Computed values

Crystal  Symmetry  System  Theory  Strain energy per atom [meV/atom]  Applied uniaxial stress (σ > 0 for tension) [GPa]
trigonal Co5Pd  P-3m1  -2.4% uniaxial deformation along [1-100], cell otherwise fixed  MACE-MPA-0 (machine-learned potential)  6.853  -7.927